crystal & system & functional & remark & result \\
\hline
[AsO2(OH)2]⁻ + H2O2 = [AsO2(HO2)(OH)]⁻ + H2O (aqueous) & ligand, in any protonation state: peroxide & ωB97M-V/SMD//B3LYP-D4 with 12 explicit outer waters & not checked against measurements, and ωB97M-V/SMD's mean absolute error on binding constants is 1.8 log units & log10 of the equilibrium constant at 25 °C -2.9; standard Gibbs energy of reaction at 25 °C 16.8 kJ/mol \\
Ti(OH)4(H2O)2 + C4H6O4 = Ti(C4H5O4)(OH)3(H2O) + 2 H2O (aqueous) & ligand, in any protonation state: succinate & ωB97M-V/C-PCM//B3LYP-D4 with no outer waters & not checked against measurements, and ωB97M-V/SMD's mean absolute error on binding constants is 8.1 log units & log10 of the equilibrium constant at 25 °C 6.0 \\
the aqueous equilibrium [Mo(OH)4(H2O)2] + HF ⇌ [MoF(OH)3(H2O)2] + H2O & - & r2SCAN-D4/SMD//B3LYP-D4 with 12 explicit outer waters & not checked against measurements, and ωB97M-V/SMD's mean absolute error on binding constants is 1.8 log units & log10 of the equilibrium constant at 25 °C 2.3 \\
aqueous equilibrium [MoO3(C2H3O2)]⁻ + C2H4O2 ⇌ [MoO3(C2H3O2)(C2H4O2)]⁻ & ligand, in any protonation state: acetate & PBE0-D3(BJ)/SMD//B3LYP-D4 with no outer waters & not checked against measurements, and ωB97M-V/SMD's mean absolute error on binding constants is 8.1 log units & log10 of the equilibrium constant at 25 °C -1.8 \\
TaO(OH)3(H2O)2 + C4H4O4 = Ta(C4H2O4)(OH)3(H2O) + 2 H2O (aqueous) & ligand, in any protonation state: maleate & r2SCAN-D4/SMD//B3LYP-D4 with no outer waters & not checked against measurements, and ωB97M-V/SMD's mean absolute error on binding constants is 8.1 log units & log10 of the equilibrium constant at 25 °C 6.8 \\
formation of [Si(C2H2O3)(OH)2(H2O)] and H2O from [Si(OH)4] and C2H4O3 in aqueous solution & ligand, in any protonation state: glycolate & DLPNO-CCSD(T)/CBS//B3LYP-D4 plus ωB97M-V/SMD solvation with no outer waters & not checked against measurements, and ωB97M-V/SMD's mean absolute error on binding constants is 8.1 log units & log10 of the equilibrium constant at 25 °C -4.4 \\
ligand exchange between [MoO4]²⁻ and C6H6O2 in water (yielding [MoO3(C6H4O2)]²⁻ + H2O) & ligand, in any protonation state: catecholate & ωB97M-V/SMD//B3LYP-D4 with 12 explicit outer waters plus a DLPNO-CCSD(T) correction found without them & not checked against measurements, and ωB97M-V/SMD's mean absolute error on binding constants is 1.8 log units & log10 of the equilibrium constant at 25 °C 2.4 \\
ligand exchange between [SiO2(OH)2]²⁻ and C2H5NO2 in water (yielding [SiO(C2H3NO2)(OH)2]²⁻ + H2O) & ligand, in any protonation state: acetohydroxamate & ωB97M-V/SMD//B3LYP-D4 with 12 explicit outer waters & not checked against measurements, and ωB97M-V/SMD's mean absolute error on binding constants is 1.8 log units & log10 of the equilibrium constant at 25 °C -0.3; standard Gibbs energy of reaction at 25 °C 1.7 kJ/mol \\
formation of [ReO2(O2)(OH)(H2O)] and H2O from [ReO3(OH)(H2O)] and H2O2 in aqueous solution & ligand, in any protonation state: peroxide & PBE0-D3(BJ)/SMD//B3LYP-D4 with 12 explicit outer waters & not checked against measurements, and ωB97M-V/SMD's mean absolute error on binding constants is 1.8 log units; a species may have a lower form; a species often fell apart among outer waters & log10 of the equilibrium constant at 25 °C -2.0 \\
formation of [Ti(C8H5O4)(OH)3(H2O)2] and H2O from [Ti(OH)4(H2O)2] and C8H6O4 in aqueous solution & ligand, in any protonation state: phthalate & r2SCAN-D4/SMD//B3LYP-D4 with 12 explicit outer waters & not checked against measurements, and ωB97M-V/SMD's mean absolute error on binding constants is 1.8 log units & log10 of the equilibrium constant at 25 °C 7.6 \\
the aqueous equilibrium [Hf(OH)4(H2O)2] + NO3⁻ + H⁺ ⇌ [Hf(NO3)(OH)3(H2O)3] & ligand, in any protonation state: nitrate & LC-ωPBE-D3(BJ)/SMD//B3LYP-D4 with no outer waters and a literature proton hydration energy & not checked against measurements, and ωB97M-V/SMD's mean absolute error on binding constants is 8.1 log units & log10 of the equilibrium constant at 25 °C 1.4 \\
[WO3(OH)]⁻ + C4H6O6 = [WO2(C4H4O6)(OH)]⁻ + H2O (aqueous) & ligand, in any protonation state: L-tartrate & r2SCAN-D4/SMD//B3LYP-D4 with 12 explicit outer waters & not checked against measurements, and ωB97M-V/SMD's mean absolute error on binding constants is 1.8 log units & log10 of the equilibrium constant at 25 °C 7.5 \\
aqueous equilibrium [B(OH)4]⁻ + C4H6O6 ⇌ [B(C4H4O6)(OH)2]⁻ + 2 H2O & ligand, in any protonation state: L-tartrate & PBE0-D3(BJ)/SMD//B3LYP-D4 with no outer waters & not checked against measurements, and ωB97M-V/SMD's mean absolute error on binding constants is 8.1 log units & log10 of the equilibrium constant at 25 °C 11.3 \\
formation of [As(C3H3O4)(OH)2] and H2O from [As(OH)3] and C3H4O4 in aqueous solution & ligand, in any protonation state: malonate & ωB97M-V/C-PCM//B3LYP-D4 with no outer waters & not checked against measurements, and ωB97M-V/SMD's mean absolute error on binding constants is 8.1 log units & log10 of the equilibrium constant at 25 °C -1.9 \\
aqueous-phase ligand substitution ([MoOCl(OH)3(H2O)]⁻ + Cl⁻ + H⁺ ⇄ [MoOCl2(OH)2(H2O)]⁻ + H2O) & - & LC-ωPBE-D3(BJ)/SMD//B3LYP-D4 with no outer waters and a literature proton hydration energy & not checked against measurements, and ωB97M-V/SMD's mean absolute error on binding constants is 8.1 log units & log10 of the equilibrium constant at 25 °C 10.8 \\
ligand substitution in water ([VO(O2)(H2O)4]⁺ + H2O2 ⇄ [VO(H2O2)(O2)(H2O)3]⁺ + H2O) & ligand, in any protonation state: peroxide & ωB97M-V/SMD//B3LYP-D4 with 12 explicit outer waters plus a DLPNO-CCSD(T) correction found without them & not checked against measurements, and ωB97M-V/SMD's mean absolute error on binding constants is 1.8 log units & log10 of the equilibrium constant at 25 °C -1.4 \\
reaction of [Hf(OH)4(H2O)2] with H⁺ and Cl⁻ in water to give [HfCl(OH)3(H2O)2] and H2O & - & PBE0-D3(BJ)/SMD//B3LYP-D4 with 12 explicit outer waters & not checked against measurements, and ωB97M-V/SMD's mean absolute error on binding constants is 1.8 log units & log10 of the equilibrium constant at 25 °C 2.8 \\
the aqueous equilibrium [MoO3(C2H3O2)(OH)]²⁻ + C2H4O2 ⇌ [MoO3(C2H3O2)2(H2O)]²⁻ & ligand, in any protonation state: acetate & ωB97M-V/C-PCM//B3LYP-D4 with no outer waters & not checked against measurements, and ωB97M-V/SMD's mean absolute error on binding constants is 8.1 log units & log10 of the equilibrium constant at 25 °C 2.5 \\
NbO(OH)3(H2O)2 + C3H4O4 = NbO(C3H2O4)(OH)(H2O)2 + 2 H2O (aqueous) & ligand, in any protonation state: malonate & ωB97M-V/SMD//B3LYP-D4 with 12 explicit outer waters & not checked against measurements, and ωB97M-V/SMD's mean absolute error on binding constants is 1.8 log units & log10 of the equilibrium constant at 25 °C 5.1; standard Gibbs energy of reaction at 25 °C -29.1 kJ/mol \\
ligand exchange reaction [RuF(OH)(H2O)4]²⁺ + HF → [RuF2(H2O)4]²⁺ + H2O in water & - & PBE0-D3(BJ)/SMD//B3LYP-D4 with 12 explicit outer waters & not checked against measurements, and ωB97M-V/SMD's mean absolute error on binding constants is 1.8 log units; a structure keeps a stray imaginary mode & log10 of the equilibrium constant at 25 °C -1.3 \\
formation of [WO2(H3SiO4)(OH)(H2O)2] and H2O from [WO2(OH)2(H2O)2] and H4SiO4 in aqueous solution & ligand, in any protonation state: silicate & r2SCAN-D4/SMD//B3LYP-D4 with no outer waters & not checked against measurements, and ωB97M-V/SMD's mean absolute error on binding constants is 8.1 log units & log10 of the equilibrium constant at 25 °C 1.7 \\
[Sb(OH)4]⁻ + H3PO4 = [Sb(HPO4)(OH)2(H2O)]⁻ + H2O (aqueous) & ligand, in any protonation state: phosphate & r2SCAN-D4/SMD//B3LYP-D4 with no outer waters & not checked against measurements, and ωB97M-V/SMD's mean absolute error on binding constants is 8.1 log units & log10 of the equilibrium constant at 25 °C 14.0 \\
formation of [CrO2F2] and H2O from [CrO2F(OH)] and HF in aqueous solution & - & r2SCAN-D4/SMD//B3LYP-D4 with no outer waters & not checked against measurements, and ωB97M-V/SMD's mean absolute error on binding constants is 8.1 log units & log10 of the equilibrium constant at 25 °C -1.6 \\
[TeO(OH)5]⁻ + C2H5NO2 = [TeO(C2H4NO2)(OH)4]⁻ + H2O (aqueous) & ligand, in any protonation state: glycinate & ωB97M-V/SMD//B3LYP-D4 with no outer waters & not checked against measurements, and ωB97M-V/SMD's mean absolute error on binding constants is 8.1 log units & log10 of the equilibrium constant at 25 °C -3.2; standard Gibbs energy of reaction at 25 °C 18.1 kJ/mol \\
Zr(OH)4(H2O)2 + C3H7NO2 = Zr(C3H6NO2)(OH)3(H2O) + 2 H2O (aqueous) & ligand, in any protonation state: L-alaninate & ωB97M-V/C-PCM//B3LYP-D4 with no outer waters & not checked against measurements, and ωB97M-V/SMD's mean absolute error on binding constants is 8.1 log units & log10 of the equilibrium constant at 25 °C 9.3 \\
[GeF(OH)4]⁻ + HF = [GeF2(OH)3]⁻ + H2O (aqueous) & - & ωB97M-V/C-PCM//B3LYP-D4 with no outer waters & not checked against measurements, and ωB97M-V/SMD's mean absolute error on binding constants is 8.1 log units & log10 of the equilibrium constant at 25 °C 10.3 \\
formation of [RuO2F2(H2O)] and H2O from [RuO2F(OH)(H2O)] and HF in aqueous solution & - & r2SCAN-D4/SMD//B3LYP-D4 with no outer waters & not checked against measurements, and ωB97M-V/SMD's mean absolute error on binding constants is 8.1 log units & log10 of the equilibrium constant at 25 °C -0.2 \\
formation of [Sn(NH3)(OH)4(H2O)] and H2O from [Sn(OH)4(H2O)2] and NH3 in aqueous solution & - & ωB97M-V/SMD//B3LYP-D4 with 12 explicit outer waters & not checked against measurements, and ωB97M-V/SMD's mean absolute error on binding constants is 1.8 log units & log10 of the equilibrium constant at 25 °C 5.8; standard Gibbs energy of reaction at 25 °C -33.4 kJ/mol \\
formation of [Ge(HO2)2(OH)2(H2O)] and H2O from [Ge(HO2)(OH)3(H2O)] and H2O2 in aqueous solution & ligand, in any protonation state: peroxide & PBE0-D3(BJ)/SMD//B3LYP-D4 with no outer waters & not checked against measurements, and ωB97M-V/SMD's mean absolute error on binding constants is 8.1 log units & log10 of the equilibrium constant at 25 °C -2.8 \\
the aqueous equilibrium [MoO2(OH)2(H2O)] + C9H7NO ⇌ [MoO2(C9H6NO)(OH)(H2O)] + H2O & ligand, in any protonation state: 8-hydroxyquinolinate & ωB97M-V/C-PCM//B3LYP-D4 with no outer waters & not checked against measurements, and ωB97M-V/SMD's mean absolute error on binding constants is 8.1 log units & log10 of the equilibrium constant at 25 °C 7.3 \\
ligand exchange reaction [TiO(H2O)5]²⁺ + HF → [TiF(OH)(H2O)4]²⁺ + H2O in water & - & LC-ωPBE-D3(BJ)/SMD//B3LYP-D4 with no outer waters & not checked against measurements, and ωB97M-V/SMD's mean absolute error on binding constants is 8.1 log units & log10 of the equilibrium constant at 25 °C 3.3 \\
the aqueous equilibrium [Zr(OH)4(H2O)2] + C2H2O4 ⇌ [Zr(C2O4)(OH)2(H2O)3] + H2O & ligand, in any protonation state: oxalate & LC-ωPBE-D3(BJ)/SMD//B3LYP-D4 with no outer waters & not checked against measurements, and ωB97M-V/SMD's mean absolute error on binding constants is 8.1 log units & log10 of the equilibrium constant at 25 °C 15.1 \\